Computed values

amorphous InGaZnO_x (In/Ga/Zn molar ratio 1/1/2), O atom (bonded to 4 Zn at 1.91 to 2.11 Å), defect-free, quenched sample 1 | LAK on r2SCAN geometries (remark: such values missed their lab check; a learned potential made the glass) | quadrupole coupling C_Q of ¹⁷O 2.14 MHz
amorphous InGaZnO4 of low density (5.53 g/cm³), O atom (bonded to 1 Ga and 2 Zn at 1.83 to 1.98 Å), defect-free, quenched sample 3 | r2SCAN with semicore states (remark: such values missed their lab check; a learned potential made the glass) | quadrupole coupling C_Q of ¹⁷O -4.52 MHz
amorphous In-Zn oxide (In:Zn = 1:5), O atom (bonded to 1 In and 3 Zn; 3.59 Å from the defect) at interstitial H (charge +1; as a hydroxyl; nearest metals Zn at 2.4 Å, In at 2.8 Å, Zn at 2.8 Å, Zn at 2.8 Å and In at 2.9 Å) | HSE06 on r2SCAN geometries (remark: such values missed their lab check; a learned potential made the glass; includes a lasting rearrangement of the glass) | quadrupole coupling C_Q of ¹⁷O 1.56 MHz
a-In-Ga-O (cation ratio In:Ga = 2:1), O atom (bonded to 1 In and 2 Ga; 2.73 Å from the defect) at an O vacancy holding one H (charge +1; as H on metal; the missing O was bonded to 1 In and 2 Ga; nearest metals Ga at 2.1 Å, Ga at 2.5 Å, In at 3.1 Å, Ga at 3.2 Å and Ga at 3.6 Å) | LAK on r2SCAN geometries (remark: such values missed their lab check; a learned potential made the glass) | quadrupole coupling C_Q of ¹⁷O 4.26 MHz
amorphous InGaZnO_x (In/Ga/Zn molar ratio 1/3/6), O atom (bonded to 2 In and 1 Zn; 3.04 Å from the defect) at an O vacancy holding one H (charge -1; as H on metal; the missing O was bonded to 2 Ga and 2 Zn; nearest metals Ga at 1.3 Å, Zn at 1.8 Å, Zn at 2.0 Å, Zn at 3.1 Å and Ga at 3.6 Å) | LAK on r2SCAN geometries (remark: such values missed their lab check; a learned potential made the glass; metals trap two of the electrons, and in HSE06 such forms are almost never as stable as charge +1; includes a lasting rearrangement of the glass) | quadrupole coupling C_Q of ¹⁷O -3.80 MHz
amorphous InGaZnO_x (In/Ga/Zn molar ratio 5/1/3), O atom (of a hydroxyl; neighbours Ga at 1.96 Å (which has 4 O), In at 2.27 Å (6 O), In at 2.30 Å (6 O); H at 1.001 Å; 1.0 Å from the defect) at interstitial H (charge +1; as a hydroxyl; nearest metals Zn at 2.4 Å, In at 2.6 Å, Ga at 2.6 Å, In at 2.8 Å and In at 3.1 Å) | r2SCAN meta-GGA (remark: such values missed their lab check; a learned potential made the glass) | quadrupole coupling C_Q of ¹⁷O -4.85 MHz | field-gradient asymmetry η 0.18
amorphous InGaZnO_x (In/Ga/Zn molar ratio 2/2/1), O atom (bonded to 2 In and 1 Ga; 2.99 Å from the defect) at interstitial H (charge -1; as H on metal; nearest metals Ga at 1.8 Å, Zn at 1.9 Å, In at 2.0 Å, Ga at 3.3 Å and Zn at 3.7 Å) | HSE06 on r2SCAN geometries (remark: such values missed their lab check; a learned potential made the glass; usually not the lowest form at this charge) | quadrupole coupling C_Q of ¹⁷O 5.04 MHz
amorphous In-Ga-Zn oxide (In:Ga:Zn = 1:4:1), O atom (bonded to 1 In and 2 Ga at 1.85 to 2.08 Å) (the higher in coupling of 2 such), defect-free, quenched sample 2 | r2SCAN meta-GGA (remark: such values missed their lab check; a learned potential made the glass) | quadrupole coupling C_Q of ¹⁷O 6.69 MHz | field-gradient asymmetry η 0.51
amorphous InGaZnO_x (In/Ga/Zn molar ratio 1/1/4), O atom (bonded to 1 In and 3 Zn; 2.65 Å from the defect) at interstitial H (charge -1; as a hydroxyl; nearest metals Ga at 2.5 Å, Zn at 2.6 Å, Zn at 2.6 Å, In at 2.6 Å and Zn at 2.7 Å) | HSE06 on r2SCAN geometries (remark: such values missed their lab check; a learned potential made the glass; it may ionize in a larger cell; metals trap two of the electrons, and in HSE06 such forms are almost never as stable as charge +1) | quadrupole coupling C_Q of ¹⁷O 2.04 MHz
a-Ga-Zn-O (cation ratio Ga:Zn = 1:2), O atom (bonded to 4 Zn; 3.17 Å from the defect) at interstitial H (charge +1; as a hydroxyl; nearest metals Zn at 2.3 Å, Ga at 2.4 Å, Ga at 2.8 Å, Zn at 3.0 Å and Zn at 3.1 Å) | r2SCAN meta-GGA (remark: such values missed their lab check; a learned potential made the glass; includes a lasting rearrangement of the glass) | quadrupole coupling C_Q of ¹⁷O -1.52 MHz | field-gradient asymmetry η 0.83
amorphous In-Ga-Zn oxide (In:Ga:Zn = 5:1:6), O atom (bonded to 2 In and 2 Zn; 3.14 Å from the defect) at an O vacancy (charge 0; the missing O was bonded to 1 In and 3 Zn; nearest metals In at 1.5 Å, Zn at 1.8 Å, Zn at 1.9 Å, Zn at 2.6 Å and Zn at 3.0 Å) | r2SCAN meta-GGA (remark: such values missed their lab check; a learned potential made the glass) | quadrupole coupling C_Q of ¹⁷O 2.36 MHz | field-gradient asymmetry η 0.62
amorphous InGaZnO_x (In/Ga/Zn molar ratio 3/1/2), O atom (bonded to 1 In and 2 Ga; 2.75 Å from the defect) at an O vacancy holding one H (charge +1; as H on metal; the missing O was bonded to 2 In and 1 Ga; nearest metals Ga at 1.8 Å, In at 2.2 Å, In at 2.4 Å, Ga at 3.4 Å and Zn at 3.5 Å) | HSE06 on r2SCAN geometries (remark: such values missed their lab check; a learned potential made the glass) | quadrupole coupling C_Q of ¹⁷O 4.60 MHz
a-Ga-Zn-O (cation ratio Ga:Zn = 1:5), O atom (bonded to 4 Zn; 3.08 Å from the defect) at interstitial H (charge +1; as a hydroxyl; nearest metals Zn at 2.4 Å, Zn at 2.5 Å, Zn at 2.5 Å, Zn at 2.6 Å and Zn at 2.6 Å) | HSE06 on r2SCAN geometries (remark: such values missed their lab check; a learned potential made the glass) | quadrupole coupling C_Q of ¹⁷O 1.97 MHz
amorphous InGaZnO_x (In/Ga/Zn molar ratio 10/1/1), O atom (bonded to 3 In at 2.08 to 2.17 Å), defect-free, quenched sample 3 | r2SCAN meta-GGA (remark: such values missed their lab check; a learned potential made the glass) | quadrupole coupling C_Q of ¹⁷O 3.15 MHz | field-gradient asymmetry η 0.34
amorphous InGaZnO_x (In/Ga/Zn molar ratio 4/2/3), O atom (bonded to 1 In and 2 Ga; 3.78 Å from the defect) at an O vacancy holding two H (charge 0; as two H on metals; the missing O was bonded to 3 In; nearest metals In at 2.0 Å, In at 2.2 Å, In at 2.3 Å, Ga at 3.0 Å and Zn at 3.1 Å) | HSE06 on r2SCAN geometries (remark: such values missed their lab check; a learned potential made the glass) | quadrupole coupling C_Q of ¹⁷O 5.34 MHz
a-In-Zn-O (cation ratio In:Zn = 5:1), O atom (bonded to 3 In and 1 Zn; 3.48 Å from the defect) at interstitial H (charge -1; as a hydroxyl; nearest metals In at 2.4 Å, In at 2.6 Å, In at 2.6 Å, In at 2.9 Å and In at 3.0 Å) | LAK on r2SCAN geometries (remark: such values missed their lab check; a learned potential made the glass; it may ionize in a larger cell; metals trap two of the electrons, and in HSE06 such forms are almost never as stable as charge +1; includes a lasting rearrangement of the glass) | quadrupole coupling C_Q of ¹⁷O 1.74 MHz
amorphous-phase Ga2O3, O atom (bonded to 3 Ga; 2.39 Å from the defect) at an O vacancy holding one H (charge +1; as H on metal; the missing O was bonded to 4 Ga; nearest metals Ga at 1.8 Å, Ga at 2.1 Å, Ga at 2.2 Å, Ga at 2.3 Å and Ga at 3.4 Å) | HSE06 on r2SCAN geometries (remark: such values missed their lab check; a learned potential made the glass) | quadrupole coupling C_Q of ¹⁷O 5.57 MHz
amorphous InGaZnO_x (In/Ga/Zn molar ratio 2/1/1), O atom (bonded to 3 In and 1 Ga; 3.05 Å from the defect) at an O vacancy holding one H (charge +1; as H on metal; the missing O was bonded to 1 In, 1 Ga and 1 Zn; nearest metals Ga at 1.8 Å, In at 2.3 Å, Zn at 2.6 Å, Ga at 3.3 Å and Zn at 3.5 Å) | LAK on r2SCAN geometries (remark: such values missed their lab check; a learned potential made the glass) | quadrupole coupling C_Q of ¹⁷O 2.54 MHz
amorphous InGaZnO_x (In/Ga/Zn molar ratio 2/1/2), O atom (bonded to 3 In and 1 Zn; to 2 In and 2 Zn without the defect; 2.89 Å from the defect) at an O vacancy (charge +2; the missing O was bonded to 1 In and 3 Zn; nearest metals Zn at 1.8 Å, Zn at 2.7 Å, In at 3.1 Å, Zn at 3.5 Å and Ga at 3.6 Å) | HSE06 on r2SCAN geometries (remark: such values missed their lab check; a learned potential made the glass; includes a lasting rearrangement of the glass) | quadrupole coupling C_Q of ¹⁷O -2.94 MHz
a-In-Zn-O (cation ratio In:Zn = 1:1), O atom (bonded to 2 In and 2 Zn; 2.96 Å from the defect) at interstitial H (charge -1; as H on metal; nearest metals Zn at 1.7 Å, In at 1.8 Å, In at 3.1 Å, Zn at 3.1 Å and In at 3.3 Å) | LAK on r2SCAN geometries (remark: such values missed their lab check; a learned potential made the glass; usually not the lowest form at this charge; includes a lasting rearrangement of the glass) | quadrupole coupling C_Q of ¹⁷O 1.33 MHz
amorphous In2O3, O atom (bonded to 3 In at 2.07 to 2.17 Å), defect-free, quenched sample 4 | r2SCAN meta-GGA (remark: such values missed their lab check; a learned potential made the glass) | quadrupole coupling C_Q of ¹⁷O 4.26 MHz | field-gradient asymmetry η 0.78
a-In-Ga-O (cation ratio In:Ga = 1:5), O atom (bonded to 3 Ga; 3.28 Å from the defect) at interstitial H (charge -1; as a hydroxyl; nearest metals Ga at 2.5 Å, In at 2.5 Å, Ga at 2.5 Å, Ga at 2.8 Å and In at 2.9 Å) | LAK on r2SCAN geometries (remark: such values missed their lab check; a learned potential made the glass; metals trap two of the electrons, and in HSE06 such forms are almost never as stable as charge +1) | quadrupole coupling C_Q of ¹⁷O 4.60 MHz